transition-state theory on HSE06-D3(BJ)//r2SCAN+rVV10 predicts that the reaction Ge2H6 → GeH2(GeH3)* + H* on amorphous HfO2 with 6.7×10¹⁴ OH/cm² (1.19 nm² cell, gas at 10 Pa) (remark: r2SCAN+rVV10 missed its lab check on sticking probabilities; one patch of a glass that a learned potential made; other bonds change too; with estimated vibrations) has a log10 of the rate constant of the reaction from the adsorbed state in s⁻¹ (250 °C) of -2.6. transition-state theory on ωB97M-V//r2SCAN+rVV10 predicts that the reaction O-H* + CoCp(CO)2 → O-Co(CO)2* + CpH (CoCp(CO)2 = dicarbonyl(cyclopentadienyl)cobalt) at a full inhibitor layer of acetic acid (bound by AcOH + OH* → C2H3O2* + H2O; 0.7 per nm²) on SiOCH model surface of methylated a-SiO2 (2.8 Si-CH3/nm², 1.4 OH/nm²) (1.45 nm² cell, gas at 10 Pa) (remark: not checked against measurements; one patch of a glass that a learned potential made; the slab may have a lower form; with estimated vibrations) has a log10 of the rate constant of the reaction from the adsorbed state in s⁻¹ (250 °C) of -15.5. transition-state theory on rev-vdW-DF2//r2SCAN+rVV10 gives the reaction [C5H14NSi]* + Hf(OiPr)4 → OiPr* + [C5H14NSi]Hf(OiPr)3* (Hf(OiPr)4 = tetraisopropoxohafnium) at a full inhibitor layer of (dimethylamino)trimethylsilane (bound by SiMe3(NMe2) → SiC5H14N* + ½ H2; 1.9 per nm²) on clean Ru(0001) surface (1.57 nm² cell, gas at 10 Pa) (remark: not checked against measurements; an unconfirmed saddle; with estimated vibrations) a log10 of the rate constant of the reaction from the adsorbed state in s⁻¹ (250 °C) of -9.5. transition-state theory on ωB97M-V//r2SCAN+rVV10 gives the reaction O-H* + Hf(MeCp)2Me(OMe) → O-Hf(MeCp)2(OMe)* + CH4 (Hf(MeCp)2Me(OMe) = methoxo(methyl)bis(methylcyclopentadienyl)hafnium) on Si(100)-(2×1) surface with one OH and one H per dimer and all OH groups aligned on one side of the row (1.18 nm² cell, gas at 10 Pa) (remark: r2SCAN+rVV10 missed its lab check on sticking probabilities; with estimated vibrations) a log10 of the rate constant of the reaction from the adsorbed state in s⁻¹ (250 °C) of 5.1. transition-state theory on optB88-vdW//r2SCAN+rVV10 predicts that the reaction F* + Hf(NEtMe)4 → NEtMe* + HfF(NEtMe)3 (Hf(NEtMe)4 = tetrakis(ethylmethylamido)hafnium) on fluorine-functionalized amorphous Al2O3 at a coverage of 7.2 F/nm² (2.22 nm² cell, gas at 10 Pa) (remark: r2SCAN+rVV10 missed its lab check on sticking probabilities; a lower path may exist; includes a rearrangement of the surface; one patch of a glass that a learned potential made; the saddle may be that of another motion; the slab has a lower form; with estimated vibrations) has a log10 of the rate constant of the reaction from the adsorbed state in s⁻¹ (250 °C) of -12.6. transition-state theory on HSE06-D3(BJ)//r2SCAN+rVV10 gives the reaction N-H* + Ru(C6H6)(chd) → N-Ru(chd)(C6H6·H)* (Ru(C6H6)(chd) = (benzene)(1,3-cyclohexadiene)ruthenium) on β-phase Si3N4(0001) covered by 6.0 OH and 6.0 NH per nm² (1.50 nm² cell, gas at 10 Pa) (remark: r2SCAN+rVV10 missed its lab check on sticking probabilities; a lower path may exist; a structure isn't fully relaxed; other bonds change too; the saddle may be that of another motion; the slab has a lower form; with estimated vibrations) a log10 of the rate constant of the reaction from the adsorbed state in s⁻¹ (250 °C) of -17.6. transition-state theory on rev-vdW-DF2//r2SCAN+rVV10 predicts that the reaction Ge-H* + MoCl5 → Ge-MoCl4* + HCl at a full inhibitor layer of (dimethylamino)trimethylsilane (bound by SiMe3(NMe2) + H* → SiC3H9* + C2H7N; 3.3 per nm²), less one molecule per cell, on Si0.5Ge0.5(100) surface in which each Si–Ge dimer has OH on Si and H on Ge, with the OH alternating between the two sides of the row (1.22 nm² cell, gas at 10 Pa) (remark: not checked against measurements; an electron may have moved between the precursor and the surface; from a constrained structure, not a true saddle; one random arrangement of the alloy; with estimated vibrations) has a log10 of the rate constant of the reaction from the adsorbed state in s⁻¹ (400 °C) of -0.8. transition-state theory on rev-vdW-DF2//r2SCAN+rVV10 predicts that the reaction Ru(tmm)(CO)3 → Ru(tmm)(CO)2* + CO* (Ru(tmm)(CO)3 = tricarbonyl(trimethylenemethane)ruthenium) at a full inhibitor layer of methanesulfonic acid (bound by MeSO3H → CH3SO3* + ½ H2; 5.4 per nm²) on clean Cu(111) surface (1.48 nm² cell, gas at 10 Pa) (remark: not checked against measurements; a higher saddle may lie on the way; a surface atom is drawn up, over an unknown barrier; an unconfirmed saddle; the inhibitors move aside, over an unknown barrier; the reference layer relaxed to a lower form; with estimated vibrations) has a log10 of the rate constant of the reaction from the adsorbed state in s⁻¹ (250 °C) of -5.9. transition-state theory on optB88-vdW//r2SCAN+rVV10 gives the reaction Mo(C6H6)2 → C12H11Mo* + H* (by C-H scission) at a full inhibitor layer of acetylacetone (enol) (bound by Hacac → C5H7O2* + ½ H2; 2.7 per nm²) on bare W(110) (1.48 nm² cell, gas at 10 Pa) (remark: not checked against measurements; an unconfirmed saddle; the top may be a constrained point on the way into the layer; with estimated vibrations) a log10 of the rate constant of the reaction from the adsorbed state in s⁻¹ (250 °C) of -17.1. transition-state theory on optB88-vdW//r2SCAN+rVV10 gives the reaction Mo(CO)6 → Mo(CO)5* + CO* at a full inhibitor layer of C6H6 (bound by C6H6 → C6H5* + ½ H2; 2.6 per nm²) on clean Mo(110) surface (1.54 nm² cell, gas at 10 Pa) (remark: not checked against measurements; from a constrained structure, not a true saddle; the inhibitors move aside, over an unknown barrier; the rate leaves out the wait in a deeper state, so may be far too fast; the top is only an upper limit; the top may be a constrained point on the way into the layer; with estimated vibrations) a log10 of the rate constant of the reaction from the adsorbed state in s⁻¹ (250 °C) of 4.1. transition-state theory on HSE06-D3(BJ)//r2SCAN+rVV10 predicts that the reaction Ru(C5H5)* + H2 → RuH* + CpH on amorphous TiO2 (4.1 OH/nm²) after O-H* + RuCp2 → O-Ru(C5H5)* + CpH (1.46 nm² cell, gas at 10 Pa) (remark: not checked against measurements; a higher saddle may lie on the way; includes a rearrangement of the surface; one patch of a glass that a learned potential made; the adsorbed and transition states count from slightly different forms of the surface; the reference surface relaxed to a lower form; with estimated vibrations) has a log10 of the rate constant of the reaction from the adsorbed state in s⁻¹ (250 °C) of -0.9. transition-state theory on rev-vdW-DF2//r2SCAN+rVV10 predicts that the reaction Mo(C6H6)2 → C12H11Mo* + H* (by C-H scission, on the surface's metal atoms) on bare cubic-phase TaN(100) with a distortion (1.54 nm² cell, gas at 10 Pa) (remark: this method missed its lab check on sticking probabilities; a lower, reacted state exists; a structure isn't fully relaxed; its electronic state is in doubt; the ideal slab's distortion is peculiar to this cell; the saddle may be that of another motion; with estimated vibrations) has a log10 of the rate constant of the reaction from the adsorbed state in s⁻¹ (250 °C) of -4.4. transition-state theory on optB88-vdW//r2SCAN+rVV10 predicts that the reaction [C5H7O2]* + Ru(tmm)(CO)3 → [C5H7O2]Ru(tmm)(CO)2* + CO (Ru(tmm)(CO)3 = tricarbonyl(trimethylenemethane)ruthenium) at a full inhibitor layer of acetylacetone (enol) (bound by Hacac + OH* → C5H7O2* + H2O; 2.5 per nm²) on amorphous RuO2 film on Ru(0001) bearing 3.8 OH/nm² (model of the native oxide on Ru) (1.57 nm² cell, gas at 10 Pa) (remark: not checked against measurements; its electronic state is in doubt; one patch of a glass that a learned potential made; with estimated vibrations) has a log10 of the rate constant of the reaction from the adsorbed state in s⁻¹ (250 °C) of -1.7. transition-state theory on optB88-vdW//r2SCAN+rVV10 gives the reaction Ru(cymene)(chd) → Ru(cymene)* + chd* (Ru(cymene)(chd) = (1,3-cyclohexadiene)(p-cymene)ruthenium) at a full inhibitor layer of aniline (bound by aniline → C6H6N* + ½ H2; 4.5 per nm²), less one molecule per cell, on TiN (100), bare (1.78 nm² cell, gas at 10 Pa) (remark: not checked against measurements; a structure isn't fully relaxed; from a constrained structure, not a true saddle; its electronic state is in doubt; the inhibitors move aside, over an unknown barrier; with estimated vibrations) a log10 of the rate constant of the reaction from the adsorbed state in s⁻¹ (250 °C) of -41.4. transition-state theory on rev-vdW-DF2//r2SCAN+rVV10 predicts that the reaction O-H* + HfCp(NMe2)3 → O-Hf(NMe2)3* + CpH (HfCp(NMe2)3 = (cyclopentadienyl)tris(dimethylamido)hafnium) on hydroxylated hexagonal La2O3(0001), with 10.0 OH per nm² (1.20 nm² cell, gas at 10 Pa) (remark: this method missed its lab check on sticking probabilities; a lower path may exist; includes a rearrangement of the surface; other bonds change too; the slab has a lower form; the surface has many forms, and lower ones may exist; with estimated vibrations) has a log10 of the rate constant of the reaction from the adsorbed state in s⁻¹ (250 °C) of 7.6. transition-state theory on HSE06-D3(BJ)//r2SCAN+rVV10 predicts that the reaction O-H* + Ru(EtCp)(dmpd) → O-Ru(dmpd)* + EtCpH (Ru(EtCp)(dmpd) = (2,4-dimethylpentadienyl)(ethylcyclopentadienyl)ruthenium) on hydroxylated m-ZrO2(-111) surface (4.5 bridging OH/nm²) (1.33 nm² cell, gas at 10 Pa) (remark: r2SCAN+rVV10 missed its lab check on sticking probabilities; crowded by its periodic images) has a log10 of the rate constant of the reaction from the adsorbed state in s⁻¹ (250 °C) of -3.7.